DFT results

formula & symmetry & case & method & remark & result \\
\hline
ordered In$_{0.5}$Ga$_{0.5}$AsO$_4$ & Immm, orthorhombic & - & HSE06 & - & mean distance from In to its 6 nearest neighbours 2.092 Å \\
SnHgS$_2$ & R$\bar{3}$m, rhombohedral & - & MACE-MPA-0 (machine-learned potential) & - & volume 28 Å³ per atom \\
HfPtPdCu & I$\bar{4}$m2, tetragonal & (001) plane strained biaxially by +1.6% & AM05 & - & volume 15 Å³ per atom \\
Hf2TiC3 & I4/mmm & - & PBEsol & - & elastic constant C33 540.5 GPa; elastic constant C44 166.8 GPa; Drude plasma energy (mean over directions) 3.173 eV; Drude plasma energy (in the basal plane) 3.122 eV; Drude plasma energy (along c) 3.272 eV; resistivity times mean free path, ρλ (mean over directions) 29.79 10⁻¹⁶ Ω m² \\
ordered Sn$_3$Te$_{0.5}$Se$_{1.5}$ & Amm2, orthorhombic & - & r2SCAN+rVV10 & - & lowest optical phonon at the zone centre (negative if imaginary) -45.58 cm⁻¹ \\
NbRhPb & F$\bar{4}$3m, cubic & - & PBEsol & - & calculated band gap 0.8 eV \\
ordered Al$_{0.5}$In$_{0.5}$P$_{0.25}$As$_{0.25}$Sb$_{0.5}$ & Fmm2, orthorhombic & uniaxially strained by +2% along [100] & HSE06 & without LO-TO splitting & highest zone-center phonon frequency 352 cm⁻¹ \\
Zr$_2$ZnN & R$\bar{3}$m, rhombohedral & - & PBEsol & - & lattice constant a 3.251 Å; lattice constant c 20.59 Å; density 6.920 g/cm³; mean distance to the nearest neighbour 2.408 Å \\
Ag$_2$ThAu$_2$Se$_4$ & C2/m, monoclinic & - & PBEsol & - & density of states within about 0.2 eV of the Fermi level 0.093 states/eV per atom; shear modulus (Hill average) 11.16 GPa; Young's modulus (Hill average) 31.62 GPa; Poisson's ratio (Hill average) 0.417; longitudinal speed of sound in a polycrystal 2.819 km/s; transverse speed of sound in a polycrystal 1.063 km/s \\
V3PtB4 & Pmmm & - & r2SCAN & - & formation energy -0.7 eV per atom \\
VPtAl$_2$ & P4/mmm, tetragonal & - & r2SCAN & - & resistivity from phonons at 300 K (in the basal plane) 13.45 μΩ cm; resistivity from phonons at 300 K (along c) 18.25 μΩ cm; electron-phonon coupling constant λ 0.245; electrons' mean free path at 300 K 8.587 nm \\
SrNi$_2$In$_2$ & I4/mmm, tetragonal & - & PET-OMat-S (machine-learned potential) & - & volume 21 Å³ per atom \\
Au$_3$CuAg$_2$ & C2/m, monoclinic & uniaxially strained by +3% along [010] & HSE06 & - & density of states within about 0.2 eV of the Fermi level 0.220 states/eV per atom; energy relative to the unstrained cell 1.598 meV/atom; uniaxial stress, positive in tension 0.567 GPa \\
Ti$_2$GaGe$_3$ & Amm2, orthorhombic & +2.4% biaxial strain parallel to (001), zero out-of-plane strain & HSE06 & - & calculated band gap 0.0 eV \\
ordered K$_{0.5}$Li$_{0.5}$GaS$_2$ & I$\bar{4}$, tetragonal & - & PBEsol & - & mean electron effective mass 0.34 electron masses \\
InAl2N3 & P-3m1 & at 1.5 GPa & TM & - & calculated band gap 2.8 eV \\